Calculated properties

[LDA] (001)-oriented monoclinic Ge4 Sn3 surface (No. 12), slab thickness 12.8 Å, H-passivated (remark: doubtful: it includes the strain energy of another functional's geometry): surface energy relative to the bulk and H2 molecules = 0.224 J/m²
[HSE] Al5 Co2 Ir2 Ni1, (110)-cut slab, approximately 8 Å in thickness, {101}-oriented in the parent tetragonal frame, silicon in place of the outermost aluminum: work function = 4.62 eV
[HSE] monoclinic H8 Se1 Sr8 Te3 (No. 12): volume = 22.1 Å³/atom
[LDA] (110)-oriented cubic As1 Rh1 Ti1 surface (No. 216), 8.2-Å-thick slab: ionization potential = 4.44 eV
[GGA-PBEsol] tetragonal Ag4 Cu3 (No. 139): formation energy = 0.04 eV/atom
[SevenNet-l3i5 (machine-learned potential)] Sc12GaAl3 (P4/mmm), neutral Sc vacancy (site 5 of 5), 32-atom cell, from the pure elements: formation energy = 1.30 eV
[GGA-PBEsol] trigonal Hf5 S8 Se2 (No. 156), neutral Vac_S (site 2 of 8), 45-atom supercell, elemental reference states (remark: doubtful: it includes the strain energy of another functional's geometry): formation energy = 3.87 eV
[GGA-PBEsol] trigonal C6 Mo3 Si2 Ti1 (No. 156), Nb_Ti, site fraction 1/4: density of states within about 0.4 eV of the Fermi level = 0.441 states/eV per atom
[r2SCAN-L] orthorhombic La1 P5 Y4 (No. 71): density of states within about 0.2 eV of the Fermi level = 0.067 states/eV per atom
[TM] (001)-oriented monoclinic P2 Pt5 surface (No. 15), 11.0-Å-thick slab: work function = 4.80 eV
[rMS-RPBEl] rhombohedral Hf3 N4 Zr1 (No. 160), neutral Vac_Zr, 32-atom supercell, elemental reference states (remark: doubtful: it includes the strain energy of another functional's geometry): formation energy = 3.00 eV
[DD-RSH-CAM] TaNiGa (F-43m), neutral Ta-on-Ga antisite, 24-atom cell: theoretical gap between filled and empty levels = 0.054 eV, net spin moment of the cell = 2.002 μB, largest spin moment on one atom = 0.559 μB
[BLYP] FeAl3Si2 (Pbcn), Bi substituting for Si, 1 in 8 (remark: doubtful: it includes the strain energy of another functional's geometry): substitution energy = 1.48 eV
[r²SCAN] cubic O1 Y4 (No. 221): lattice constant a = 4.966 Å
[GGA-PBEsol] (11-20)-oriented rhombohedral Sb1 Sc2 Se1 surface (No. 166), 9.9-Å-thick slab: mean distance to the nearest neighbour = 2.699 Å, distance between the film's outermost nuclei = 8.446 Å, shortest distance between two atoms = 2.586 Å
[rVV10] monoclinic Al1 F2 Ga1 S2 (No. 6): volume = 19.5 Å³/atom